DFT results

We ran r2SCAN molecular dynamics on one impact of a neutral 25 eV Ar atom on Cl-modified Si(100) (10.2 Cl nm⁻² added to the bare p(2×2) buckled-dimer reconstruction) (normal incidence, impact parameters 1.95 Å to Cl (1.1 Å deep) and 1.75 Å to Si (4.3 Å deep), slab at 0 K, depth measured from the topmost host atom, positive inward) (remark: one trajectory, not a mean) and found that its potential energy change at 452.4 fs is 10.35 eV and its potential energy change at 494.4 fs is 9.21 eV.